[DFT (r2SCAN)] cubic Mn3Co8Si5 in #221, nickel substituting for manganese, 1 in 6: substitutional energy = 0.88 eV
[TM] triclinic SrInBF6 in #1, 2D sheet, 1 layer (remark: doubtful: it includes the strain energy of another functional's geometry): E_f = -2.90 eV atom⁻¹
[SCAN+rVV10] Sn4SeSTe2 in Pm: mean atomic volume = 29.4 Å³ per atom
[DFT-PBEsol] tetragonal ScTiAl6 in #123: density of electronic states g(E) within roughly 0.4 eV on either side of the Fermi level = 0.441 states/eV per atom
[DFT (r2SCAN)] trigonal Cu3In2 in #164: density of electronic states g(E) within roughly 0.4 eV on either side of the Fermi level = 0.223 states/eV per atom
[r2SCAN+rVV10] hexagonal PtCuZn3Sn2 in #194: density of electronic states g(E) within roughly 0.4 eV on either side of the Fermi level = 0.244 states/eV per atom
[DFT-PBEsol] NiCu5 in C2/m, (100) surface, 7.5 Å film: work function = 4.51 eV
[v2-sregTM] tetragonal Mg3RhCu2 in #123, (110) slab, 8.9 Å film: work function = 4.10 eV
[hybrid DFT (HSE06)] orthorhombic Ba2CaPbTi4O12 in #42: calculated density = 6.035 g/cc, ⟨dNN⟩ = 2.006 Å, lattice parameter a = 7.791 Å, lattice parameter b = 11.24 Å, lattice constant c = 11.38 Å, average distance from Pb to its 11 nearest neighbors = 2.783 Å
[hybrid DFT (HSE06)] triclinic TlMo2O2Cl7 in #2, scandium substituting for molybdenum (5-fold site), 1 in 8 (remark: doubtful: the result may have an error that comes from the set-up or the analysis): maximum spin magnetic moment on a single atom = 0.754 μ_B
[r2SCAN+SOC] Zr2MoAu in P4/mmm, (110) surface, 4.8 Å film (remark: doubtful): density of electronic states g(E) within roughly 0.2 eV on either side of the Fermi level = 0.792 states/eV per atom
[r2SCAN+SOC] orthorhombic dimolybdenum carbide in #58, (010) slab, 7.8 Å film (remark: doubtful: it includes the strain energy of another functional's geometry): surface formation energy = 3.12 J m-2